Simulation summary

[MS1] PtCu2, (001)-oriented film, thickness ~11 Å, Ag replacing the outermost Cu atoms: WF = 5.03 eV
[optB88-vdW] Ta8Co(110) surface (I4/mmm, tetragonal), 13.5 Å thin film: WF = 4.50 eV
[PBEsol] Cr4Al, (110)-oriented film, thickness ≈ 9 Å, indexed as {310} in the underlying cubic cell, V substituted for the outermost Cr: WF = 3.84 eV
[PBEsol] Ta2NbRu3 (P4/mmm), (110) surface, 6.4 Å film: WF = 4.61 eV
[BEEF-vdW] Ru2O5(100) surface (C2/m, monoclinic), 7.7 Å thin film: WF = 6.06 eV
[r2SCAN+rVV10] SnSbTe3 (P21/m), sheet, 2 layers: WF = 4.96 eV
[PBEsol] Ru5Pt (P-6m2), (11-20) surface, 6.8 Å film: WF = 4.73 eV
[TASK] LiSnS2(10-10) surface (R-3m, rhombohedral), 6.5 Å thin film: WF = 4.42 eV
[r2SCAN] Rh2Si(010) surface (Pnma, orthorhombic), 7.8 Å thin film: WF = 4.82 eV
[mTASK] HfRh3Ge2(10-10) surface (P6_3/mmc, hexagonal), 7.3 Å thin film: WF = 4.23 eV
[optPBE-vdW] Pd4Au3Sn2(100) surface (C2/m, monoclinic), 8.4 Å thin film: WF = 4.81 eV
[r2SCAN] Nb(10-10) surface (P6_3/mmc, hexagonal), 9.4 Å thin film: WF = 4.02 eV [expt.: Nb (Im-3m): work function = 4 eV (W0 in W = W0 + alpha T, extrapolated to 0 K, thermionic emission)]